First-principles data

- ordered Cd₀.₂₅Zn₀.₇₅S (P3m1, No. 156), +1% biaxial strain parallel to (0001): PBEsol CBM effective mass 0.15 m0
- AuAlSe₂ (Pmn2₁, No. 31), uniaxially strained by +2.4% along [100]: PBE+D3(BJ) (remark: doubtful: the k-points may have missed a band edge, or a crossing of bands) CBM effective mass 0.44 m0
- zirconium(IV) nitride (Zr₃N₄) (I4̄3d, No. 220): r2SCAN CBM effective mass 0.59 m0
- Sc₂In₂AlN₅ (R3m, No. 160), uniaxially strained by -0.75% along [0001]: LAK CBM effective mass 0.52 m0
- calcium cyanamide (CaCN₂) (R3̄m, No. 166), uniaxially strained by -2.4% along [112̄0]: PBE CBM effective mass 0.61 m0
- BaLi₂SnSe₄ (I4̄2m, No. 121): PBE CBM effective mass 0.46 m0
- SnSrTi₂O₆ (P4mm, No. 99): PBEsol CBM effective mass 0.88 m0
- GaScO₃ (R3c, No. 161), with the lattice vectors of GaAlO₃: LDA (remark: doubtful) CBM effective mass 2.34 m0
- Ge2C3 (R-3m): PBE (remark: doubtful: the gap is so narrow that the bands may be inverted) CBM effective mass 0.16 m0
- Ga2SeS, sheet: PBE CBM effective mass 0.20 m0
- polar orthorhombic zirconia, -2% biaxial strain parallel to (001): PBEsol (remark: doubtful) CBM effective mass 1.13 m0
- GeHf₅N₈ (Pm, No. 6): PBE (remark: doubtful) CBM effective mass 0.45 m0
- ordered Si₀.₂₅Ge₀.₇₅O₂ (C2, No. 5): r2SCAN CBM effective mass 0.49 m0
- ordered Mg₀.₅Zn₀.₅O (P4̄m2, No. 115), +1.2% biaxial strain parallel to (001): optB88-vdW CBM effective mass 0.26 m0
- CaH12O6Br2 (P321), +0.5% uniaxial strain along [0001]: LAK CBM effective mass 0.41 m0
- MgZnSi₂O₆ (Pmc2₁, No. 26), with the lattice vectors of MgZnGe₂O₆: LDA CBM effective mass 0.28 m0